First-principles data

With HSE06-D3(BJ)//r2SCAN+rVV10, we obtain for the etch step (*O)2SiF2 + ClF3(g) → (*O)SiF3 + *OClF2 (ClF3 breaking the Si-O back bond; once the site has reacted with 1 HF) on a-SiO2 surface with OH coverage of 4.1 nm⁻² (at the Si that starts bonded to F at 1.57, F at 1.58, O at 1.60 and O at 1.61 Å, whose 1.61 Å bond breaks, 1.45 nm² cell) (remark: not checked against measurements; one patch of a glass that a learned potential made; one site of one small amorphous model; the surface is metastable, as it has a lower form) a pre-reaction adsorption energy (negative = favorable) of -0.47 eV, a reaction energy from separated reactants to product of -0.52 eV and a ΔEr for the best of the sites examined (separated reactants to product) of -1.02 eV.